Formula; Space group; System; Method; Remark; Result
Pt3Ti2ZrSi3; P3m1, No. 156; +2% (0001) biaxial strain, out-of-plane dimension fixed; DFT-LDA; -; calculated direct gap Eg,dir 1.317 eV
CuPd3Mn2; P4/mmm, No. 123; -; HSE06 hybrid DFT; doubtful: it relaxed to a cell whose proportions differ from the given one's by over 8%; cell volume per atom 14.8 Å3/atom
TiTeH2; R-3m, No. 166; -; r²SCAN+rVV10; -; formation energy -0.48 eV atom⁻¹
A15 vanadium-gallium; -; -; PET-MAD-S 1.6 (machine-learned potential); without LO-TO splitting; ω_max(Γ) 251 1/cm